Crystal	Symmetry	System	Functional	a-axis length [Å]	Lattice parameter c [Å]	ρ_calc [g/cm3]	Nearest-neighbor distance averaged over all atoms [Å]	Minimum distance from Si to its nearest neighbors [Å]	d_max from Si to its first coordination shell [Å]	measured
10H-SiC	P3m1	+2.4% strain applied along the [1-100] axis	r2SCAN	3.130	25.13	3.168	1.891	1.889	1.913	unstrained SiC (4-layer polytype, P63mc): density 3.19 g/cm³ (ceramic, sintered, mixed 4H/6H, powder with 0.22 wt% O); unstrained SiC (α-SiC X, hexagonal, P3m1): a = 3.079, c = 25.184 Å